DFT results

Compound  observed  Method  E_g^dir (evGW₀) [eV]
half-Heusler LiMgBi  band gap 0.4 eV (antifluorite type)  evGW0 from r2SCAN  1.53